{"compound": "WSi₂ (tungsten disilicide)", "space_group": "I4/mmm", "system": "Co diffusion by exchange with a vacancy, at a Si lattice site with a paired Si vacancy, rich limits bounded by the pure elements or by spontaneously forming vacancies, no competing compounds included", "method": "RPBE on r²SCAN geometries", "remark": "the same calculation in r2SCAN missed its lab check; may not be converged with the cell's size; the lone guest isn't fully relaxed; diffusion in real samples may be far faster", "activation energy of diffusion with equilibrium vacancies (W-rich) [eV]": 1.76, "activation energy of diffusion with equilibrium vacancies (Si-rich) [eV]": 2.22}
{"compound": "freestanding HfO₂ membrane with (111) faces and 5 cation layers, derived from the polar oIII polymorph (Pca2_1)", "system": "polar axis along c, 3 HCl adsorbed on each surface per 45 Å² cell", "method": "r²SCAN+rVV10", "remark": "not checked against measurements; includes the effect of the field from its faces' net charge", "excess stress per face along the cell's 7.11 Å edge (positive if tensile) [N/m]": -3.72, "excess stress per face perpendicular to the cell's 7.11 Å edge (positive if tensile) [N/m]": -2.13, "magnitude of the shear excess stress per face along the cell's 7.11 Å edge [N/m]": 0.57}
{"compound": "InGaZnO₄ (amorphous, low density, 4.75 g/cm³)", "system": "Ga atom (with a share of the trapped electrons; neighbours O at 1.77, 1.89, 1.90 and 1.92 Å; nearest metal Ga at 2.70 Å; 2.16 Å from the defect) at an O vacancy (charge 0; the missing O was bonded to 1 In, 2 Ga and 1 Zn; nearest metals Ga at 1.6 Å, In at 2.1 Å, Ga at 2.2 Å, Zn at 2.5 Å and Ga at 2.9 Å)", "method": "DFT (r2SCAN)", "remark": "such values missed their lab check; a learned potential made the glass", "quadrupole coupling C_Q of ⁷¹Ga [MHz]": -25.0, "field-gradient asymmetry η": 0.72}
{"compound": "amorphous oxide with a metal composition of In:Ga:Zn = 1:1:4", "system": "O atom (bonded to 2 Ga and 1 Zn; 3.66 Å from the defect) at an O vacancy (charge +2; the missing O was bonded to 1 In, 1 Ga and 2 Zn; nearest metals Zn at 1.7 Å, Zn at 2.1 Å, Ga at 2.3 Å, In at 2.7 Å and Zn at 3.1 Å)", "method": "DFT (r2SCAN)", "remark": "not checked against measurements; a learned potential made the glass; without the cell's charged background, about 0.2 eV higher per unit of positive charge; with the core hole its sign may differ", "initial-state O 1s binding-energy shift (relative to its element's mean in the defect-free film) [eV]": 0.01, "initial-state O 1s binding-energy shift (relative to the same atom without the defect) [eV]": 0.20}
{"compound": "H₂O₂ + GeF₃(SiH₃) → H₂O + GeF₃(OSiH₃) (in water)", "system": "undissociated solutes at 1 mol L⁻¹ in pure water, no explicit solvent molecules", "method": "DLPNO-CCSD(T)/CBS//B3LYP-D4 plus ωB97M-V/SMD solvation", "remark": "checked against only a few measurements", "Gibbs energy of reaction at 25 °C [kJ/mol]": -413.7}
{"compound": "antipolar Pbca Hf₀.₅Zr₀.₅O₂ co-doped with 12.5% La and 6.25% Ge on the cation sublattice and charge-compensated by 3.12% vacancies on the O sublattice", "system": "stress-free, Hf₁₃Zr₁₃La₄Ge₂O₆₂ SQS supercell, one configuration", "method": "DFT-LDA", "remark": "not checked against measurements", "energy relative to the polar Pca21 phase [meV per formula unit]": -2.3}
{"compound": "TaSi₂ (tantalum disilicide)", "space_group": "P6₂22", "system": "Mo_Ta at the (0001) stacking fault, R = 1/6[21̄1̄0]", "method": "PBEsol on r²SCAN geometries", "remark": "not checked against measurements", "segregation energy (on the site nearest the fault plane, negative if bound) [eV]": 0.028, "segregation energy (on the lowest site near the fault, negative if bound) [eV]": -0.049}
{"compound": "freestanding ZrO₂ membrane with (111) faces and 5 cation layers, derived from the polar oIII polymorph (Pca2_1)", "system": "polarized along c, with Cl⁻ and H⁺ adsorbed on the positive and negative surfaces respectively, each at a coverage of 1 per 46 Å²", "method": "r²SCAN on r²SCAN+rVV10 geometries", "remark": "not checked against measurements; sensitive to the arrangement of H", "vacuum level at the polarization's positive face minus that at its negative face [eV]": 1.28}
{"compound": "the gas-phase dissociation SbH2(NH2)⁺ → SbH2 + NH2⁺", "method": "ωB97M-V//ωB97X-D3(BJ)", "remark": "not checked against measurements", "dissociation energy at 0 K [eV]": 5.08}
{"compound": "reaction Ru(acac)3* → Ru(CH3C(O)CHC(CH2)O)(acac)2* + H* on Ru(0001) precovered with 12.6 Si per nm²", "system": "1.59 nm² cell, acac: acetylacetonate", "method": "harmonic transition-state theory on optB88-vdW//rev-vdW-DF2", "remark": "the same calculation in rev-vdW-DF2 missed its lab check on clean surfaces' barriers; the surface itself rearranges; an adsorbed state may be short-lived; the layer has a lower arrangement that the search missed; the barrier may be far too high, as the path may not begin at the reactant's lowest pose; the layer rearranges into a lower form than its reference; the search may have missed a lower arrangement of the layer; only an estimate, as no saddle converged; may be too fast, as any rise to the separated fragments isn't counted", "log10 of the forward rate constant in s⁻¹ (200 °C)": 7.8, "log10 of the forward rate constant in s⁻¹ (300 °C)": 8.4, "log10 of the forward rate constant in s⁻¹ (400 °C)": 8.8}
{"compound": "4H-SiC", "space_group": "P63mc", "system": "vacancy of Si next to interstitial H, 4H polytype, charge 0, spin 3/2, on the hexagonal site of Si, about C3v symmetry, nucleus: C with 4 Si at 1.88 to 1.89 Å, 2.91 Å from the atom with the most spin, mean of 6 alike", "method": "hybrid DFT (HSE06)", "remark": "a state with opposed spins is lower; not HSE06's ground state", "isotropic ¹³C hyperfine coupling a [MHz]": 6.25, "axial ¹³C hyperfine coupling b (A∥ = a + 2b) [MHz]": 1.66, "net spin on the atom (in its Voronoi cell) [electrons]": 0.044, "net s spin on the atom (in its PAW sphere) [electrons]": 0.003, "net p spin on the atom (in its PAW sphere) [electrons]": 0.025}
{"compound": "Li-substituted Pbca ZrO₂ (antipolar orthorhombic), Li/(all cations) = 6.25%, compensating O vacancy site fraction = 4.69%", "system": "stress-free, Zr₃₀Li₂O₆₁ SQS supercell, one configuration", "method": "DFT-LDA", "remark": "not checked against measurements", "energy relative to the monoclinic phase [meV per formula unit]": 29.8}
{"compound": "corundum-type gallium oxide", "system": "Mn replacing Ga", "method": "DD-RSH-CAM", "distance from the Mn atom to its nearest neighbour, O (charge +4) [Å]": 1.84, "displacement of the Mn atom from the lattice site (charge +4) [Å]": 0.36, "distance from the Mn atom to its nearest neighbour, O (charge +3) [Å]": 1.84, "displacement of the Mn atom from the lattice site (charge +3) [Å]": 0.30, "distance from the Mn atom to its nearest neighbour, O (charge +2) [Å]": 1.86, "displacement of the Mn atom from the lattice site (charge +2) [Å]": 0.22}
{"compound": "OH-terminated amorphous TiO₂ (4.1 OH nm⁻²)", "system": "reaction Ru(cymene)(chd) → Ru(cymene)* + chd (Ru(cymene)(chd) = (1,3-cyclohexadiene)(p-cymene)ruthenium), 1.46 nm² periodic slab, gas held at 10 Pa", "method": "transition-state theory on HSE06-D3(BJ)//r²SCAN+rVV10", "remark": "r2SCAN+rVV10 missed its lab check on sticking probabilities; a higher saddle may lie on the way; a lower path may exist; a spin crossing wasn't calculated; one patch of a glass that a learned potential made; the saddle covers only part of the step; with estimated vibrations", "log10 of the net rate per site in s⁻¹, ignoring competing reactions (150 °C)": -8.8, "log10 of the net rate per site in s⁻¹, ignoring competing reactions (250 °C)": -5.0, "log10 of the net rate per site in s⁻¹, ignoring competing reactions (350 °C)": -4.1, "log10 of the net rate per site in s⁻¹, ignoring competing reactions (450 °C)": -3.5}
{"compound": "amorphous Ga-Zn mixed oxide with a molar Ga-to-Zn ratio of 2:1", "system": "O atom (bonded to 1 Ga and 2 Zn; 3.91 Å from the defect) at interstitial H (charge -1; as H on metal; nearest metals Zn at 1.6 Å, Zn at 1.7 Å, Zn at 2.4 Å, Zn at 2.8 Å and Ga at 3.5 Å)", "method": "DFT (r2SCAN)", "remark": "such values missed their lab check; a learned potential made the glass; usually not the lowest form at this charge; includes a lasting rearrangement of the glass", "quadrupole coupling C_Q of ¹⁷O [MHz]": -3.62, "field-gradient asymmetry η": 0.73}
{"compound": "gas-phase reaction Hf(NHMe)(OMe)3 → HfH(OMe)3 + HN=CH2", "method": "PBE0-D3(BJ)", "magnitude of the transition state's imaginary frequency [cm-1]": 121, "C-H distance in the transition state (breaking bond) [Å]": 2.032, "Hf-N distance in the transition state (breaking bond) [Å]": 2.407, "Hf-H distance in the transition state (forming bond) [Å]": 1.912}
{"compound": "abstraction SiH₄(g) + Cl(g) → SiH₃(g) + HCl(g)", "method": "ωB97X-D3(BJ)", "Si-H distance (reacting bond in the first reactant) [Å]": 1.48, "Si-H Mayer bond order (reacting bond in the first reactant)": 0.96, "Hirshfeld charge on the Si in the first reactant [e]": 0.29}
{"compound": "w-ZnO:Cd with Cd at 16.7% of cation sites", "system": "stress-free, Zn₄₀Cd₈O₄₈ SQS supercell, one configuration", "method": "r²SCAN+rVV10", "density [g/cm³]": 6.008, "effective polar phonon frequency (perpendicular to c) [cm-1]": 392, "effective polar phonon frequency (along c) [cm-1]": 367}
{"compound": "I adsorbed on clean Ag(111), coverage 4.6 nm⁻²", "system": "removal of one surface atom as AgI(g), cell area 0.86 nm²", "method": "RPBE//r²SCAN+rVV10", "remark": "not checked against measurements; an upper bound", "removal energy (at the easiest site found, with any ligands taken from the surface) [eV]": 1.78}
{"compound": "Si(100)-2×1 surface saturated with H–Si–Si–OH dimers, all oriented the same way within a row", "system": "C atom (in C4H8O; bonded to 2 H and 2 C; one of 2 alike) of reacted butanal (inserted into a surface Si-Si bond), 0.85 nm⁻² coverage", "method": "r²SCAN+rVV10", "remark": "other products may be lower", "bond length C-H [Å]": 1.09, "shortest bond length C-C [Å]": 1.52, "longest bond length C-C [Å]": 1.53, "height above the adsorbate-free surface's top heavy atom [Å]": 2.4}
{"compound": "Ti(NH₂)(HF)* formation from Ti(NH₃)F* on N/Ti-terminated TiN(100)", "method": "RPBE//rev-vdW-DF2", "remark": "only an estimate, as no saddle converged; a reactant or product has no intact minimum", "activation barrier from the adsorbed reactant [eV]": 1.67}
{"compound": "amorphous In-Ga-Zn oxide (In:Ga:Zn = 2:3:1)", "system": "H atom (of a hydroxyl; nearest O at 0.985 and 1.95 Å; its O has Ga at 2.02 Å (which has 5 O), Ga at 2.06 Å (5 O), Zn at 2.06 Å (5 O)) at interstitial H (charge +1; as a hydroxyl; nearest metals Ga at 2.6 Å, Zn at 2.6 Å, Ga at 2.6 Å, Ga at 2.9 Å and Ga at 3.3 Å)", "method": "HSE06 on r²SCAN geometries", "remark": "such values missed their lab check, which had only other elements; a learned potential made the glass", "quadrupole coupling C_Q of ²H [MHz]": 0.238, "field-gradient asymmetry η": 0.03}
{"compound": "hydroxylated α-Al2O3(0001), with 15.3 bridging OH per nm²", "system": "reaction (O)2AlCl* + H2O → (O)2Al(OH)* + HCl (co-reactant's ligand exchange; following O-H* + AlCl3 → O-AlCl2* + HCl and then O-H* + O-AlCl2* → (O)2AlCl* + HCl; the grafted Al is bonded to two O and one OH of the surface), 1.37 nm² cell", "method": "transition-state theory on RPBE//r²SCAN+rVV10", "remark": "r2SCAN+rVV10 missed its lab check on barriers; the products lie above the transition state; the saddle may be that of another motion", "log10 of the rate of crossing the barrier in s⁻¹ (from the gas at 1 Torr, per free site, 100 °C)": -0.3, "log10 of the rate of crossing the barrier in s⁻¹ (from the gas at 1 Torr, per free site, 200 °C)": 0.2, "log10 of the rate of crossing the barrier in s⁻¹ (from the gas at 1 Torr, per free site, 300 °C)": 0.5, "log10 of the rate of crossing the barrier in s⁻¹ (from the gas at 1 Torr, per free site, 400 °C)": 0.8, "log10 of the rate constant of crossing the barrier in s⁻¹ (from the adsorbed state, 100 °C)": 7.2, "log10 of the rate constant of crossing the barrier in s⁻¹ (from the adsorbed state, 200 °C)": 8.3}
{"compound": "Ca-Ta co-doped wurtzite AlN with 8.33% Ca and 4.17% Ta on the cation sites", "system": "stress-free, Al₄₂Ca₄Ta₂N₄₈ SQS supercell, one configuration", "method": "DFT (PBEsol)", "static permittivity perpendicular to c (at fixed strain)": 9.07, "static permittivity along c (at fixed strain)": 10.97}
{"compound": "gaseous Ta(OMe)⁺", "system": "quartet, cation of: methoxotantalum", "method": "r²SCAN-D4//ωB97X-D3(BJ)", "remark": "the doublet is spin-contaminated, so the true gap may differ much; a ground state's spin is unsure", "electronic energy of the doublet relative to the quartet [eV]": 0.17}
{"compound": "adsorbed H₂O on CH₃-terminated amorphous SiO₂, with 4.1 CH₃ per nm² bonded to surface Si", "system": "molecular adsorption, coverage 0.69 nm⁻²", "method": "RPA@PBEsol//r²SCAN+rVV10", "remark": "not checked against measurements; one small patch, and a learned potential made the glass", "adsorption energy (negative if bound) [eV]": -0.30}
{"compound": "OH⁻-induced splitting of the Sn–N bond in the oxidized tin nitride surface model Sn(OH)₃-NHSn(OH)₃ under aqueous conditions", "system": "3 extra explicit H2O, [etchant] = 1 M, hydrolysis pathway", "method": "PBE0-D3(BJ)/SMD//B3LYP-D4", "remark": "this method missed its lab check; the metal has fewer neighbors than in many solids, so may react far more easily than its film; the metal may hold too few waters; ωB97M-V's barriers on metals are below measured ones; forms with a further bridge, which can be much lower, were left out", "Gibbs energy barrier at 25 °C (largest rise from the reactants or any minimum reached first) [kJ/mol]": 50.6, "log10 of the Eyring rate per bond in s⁻¹ (25 °C, 1 mol/L of etchant)": 3.9}
{"compound": "a free-standing (110) film of 6 cation layers cut from tetragonal (P42/nmc) Hf0.5Zr0.5O2", "system": "indexed on a 3.6 × 3.6 × 5.2 Å cell, Hf and Zr in alternate planes, with 1 HCl taken up on each face per 26 Å² cell", "method": "one-shot HSE06 on r²SCAN+rVV10 orbitals and geometries", "remark": "this method missed its lab check; it may have no barrier to the lower form; sensitive to the arrangement of H; only metastable; the k-mesh can miss a band edge", "ionisation energy (from the bulk band edge, mean of both faces) [eV]": 8.48}
{"compound": "aqueous conversion of [Ga(C2H4NO2)(H2O)4]²⁺ (octahedral, singlet, ligand bound by 1 amine N and 1 carboxyl O) to [Ga(C2H5NO2)(OH)(H2O)4]²⁺ (octahedral, singlet, ligand bound by 1 carboxyl O, protonated at amine N)", "system": "balanced by liquid water; ligand, in any protonation state: glycinate", "method": "ωB97M-V/SMD//B3LYP-D4 with no outer waters", "remark": "not checked against measurements", "standard Gibbs energy change at 25 °C [kJ/mol]": 6.0}
{"compound": "cristobalite-like germanium diselenide", "space_group": "I4̄2d", "system": "As replacing Se", "method": "DD-RSH-CAM", "remark": "this method missed its lab check on levels", "emission width at 300 K (hole capture at charge -1) [eV]": 0.30}
{"compound": "AlN (aluminum nitride)", "system": "Zn replacing Al, direction-averaged, q = -1, n_def = 1e20 cm⁻³, carrier-phonon scattering not included", "method": "PBEsol (partly with r²SCAN force constants) + T-matrix and Boltzmann transport", "remark": "the same calculation in r2SCAN missed its lab check on dopants that give free carriers; the defect's scattering is probably a little low", "lattice thermal conductivity at 200 K [W/(m K)]": 225, "lattice thermal conductivity at 400 K [W/(m K)]": 116, "lattice thermal conductivity at 600 K [W/(m K)]": 80.8}
{"compound": "Ge:Sb (Fd-3m, 3.12 at.% substitutional, N_Sb = 1.4×10²¹ cm⁻³)", "system": "periodic dopants in the neutral charge state, undoped r2SCAN lattice vectors, spin-orbit effects omitted, bottom of the conduction band taken at L", "method": "TASK on r²SCAN geometries", "remark": "the same calculation in HSE06 missed its lab check; the band edge that is followed isn't the host's outermost in this method", "computed change in the band gap on doping (between the host-like band edges) [eV]": -0.007}